Simulation summary

## elementary step CH<sub>3</sub>NH* + * → CH<sub>2</sub>NH* + H* on Ru(0001)
rev-vdW-DF2 results
remark: this method missed its lab check
intrinsic activation energy of the surface step, from the adsorbed reactant: 0.50 eV

## elementary step CHCCHCO* + * → CHCCHC* + O* on Rh(111)
optB88-vdW//rev-vdW-DF2 results
remark: the same calculation in rev-vdW-DF2 missed its lab check
intrinsic activation energy of the surface step, from the adsorbed reactant: 1.71 eV
transition-state energy relative to the gas-phase reactant: -2.19 eV